First-principles data

compound	symmetry	system	theory	remark	binding energy (positive for attraction) [eV]
Cu	Fm-3m	H_i-N_i defect pair, supercell: 108 sites, separation: 4.38 Å, shared host neighbors: none, Cu neighbors: 6 for H, 6 for N	RPBE on rescaled r2SCAN geometries	not checked against measurements	0.006